DFT results

* Sc2CoGa, thin film exposing the (110) face, approx. thickness 9 Å, Ru instead of the outermost Ga: HSEsol D(E) averaged from about 0.2 eV below to about 0.2 eV above EF 0.514 states/eV per atom, spin polarisation near the Fermi level -22.49 %
* MnIr5, thin film exposing the (010) face, approx. thickness 11 Å, Pt instead of the outermost Ir: BEEF-vdW D(E) averaged from about 0.2 eV below to about 0.2 eV above EF 0.923 states/eV per atom, spin polarisation near the Fermi level 30.26 %, maximum spin magnetic moment on a single atom 3.093 μ_B
* (001) Cr2ZrS4 surface in C2/m, 10.8 Å slab: PBEsol D(E) averaged from about 0.2 eV below to about 0.2 eV above EF 0.513 states/eV per atom, spin polarisation near the Fermi level 38.35 %, maximum spin magnetic moment on a single atom 2.722 μ_B
* (100) Zr6MoRh surface in I4/mmm, 9.3 Å slab: r2SCAN+D3(BJ)-ATM D(E) averaged from about 0.2 eV below to about 0.2 eV above EF 1.089 states/eV per atom
* (010) MnPt6Zn5 surface in Cmmm, 6.0 Å slab: r2SCAN (remark: not the ground state; doubtful) D(E) averaged from about 0.2 eV below to about 0.2 eV above EF 0.275 states/eV per atom
* Sc4AgZn2Al in R-3m, (10-10) surface, 6.8 Å film: r2SCAN+SOC D(E) averaged from about 0.2 eV below to about 0.2 eV above EF 0.937 states/eV per atom
* AgInBi in Immm: MS1 D(E) averaged from about 0.2 eV below to about 0.2 eV above EF 0.406 states/eV per atom
* (110) Ag2SbTe2Se surface in Cmc2_1, 12.4 Å slab: HSE06 D(E) averaged from about 0.2 eV below to about 0.2 eV above EF 0.349 states/eV per atom
* WFePt2 in P4/mmm, (110) surface, 3.8 Å film: r2SCAN D(E) averaged from about 0.2 eV below to about 0.2 eV above EF 0.690 states/eV per atom, maximum spin magnetic moment on a single atom 3.355 μ_B
* RhCo in I4_1/amd: HSE06 D(E) averaged from about 0.2 eV below to about 0.2 eV above EF 0.491 states/eV per atom, spin polarisation near the Fermi level -63.60 %, maximum spin magnetic moment on a single atom 2.245 μ_B
* Pd4AgSn, thin film exposing the (100) face, ~8 Å thick, indexed on the ordered crystal's axes, outermost Pd replaced by Ni: HSE06 D(E) averaged from about 0.2 eV below to about 0.2 eV above EF 0.239 states/eV per atom, spin polarisation near the Fermi level 17.40 %, maximum spin magnetic moment on a single atom 0.940 μ_B
* (110) La2ScAg surface in P4mm, 5.0 Å slab: r2SCAN+SOC D(E) averaged from about 0.2 eV below to about 0.2 eV above EF 1.204 states/eV per atom
* (110) Ag5Al4 surface in I4/mmm, 12.3 Å slab: HSE06 (remark: doubtful) D(E) averaged from about 0.2 eV below to about 0.2 eV above EF 0.217 states/eV per atom
* (001) V4Al5 surface in I4/mmm, 5.3 Å slab: r2SCAN+rVV10 D(E) averaged from about 0.2 eV below to about 0.2 eV above EF 0.902 states/eV per atom
* (001) ScNbGe surface in P4/nmm, 7.4 Å slab: r2SCAN D(E) averaged from about 0.2 eV below to about 0.2 eV above EF 0.791 states/eV per atom
* Ag4Cu5, thin film exposing the (001) face, around 12 Å thick, {531} surface in the parent cubic setting: HSE03 D(E) averaged from about 0.2 eV below to about 0.2 eV above EF 0.246 states/eV per atom